Computed values

When aqueous Si-Sn scission with HF2⁻ as the etching species (Si(OH)3-SnH3 cluster for SiGeSn) (3 further explicit waters, etchant at 1 mol/L, associative path) is calculated with LC-ωPBE-D3(BJ)/SMD//B3LYP-D4 (remark: this method missed its lab check; in ωB97M-V/SMD it lies below a neighboring minimum, so is no barrier from that side), the G(TS2) − G(separated reactants) for the Si–Sn bond-breaking step at 25 °C is 43.3 kJ mol⁻¹.